Zn2SnSe3S [#8] by M06-SX => energy of mixing ΔE_mix (reference states: Zn2SnSe4 and Zn2SnS4, both in space group I-42m) 3.710 meV atom⁻¹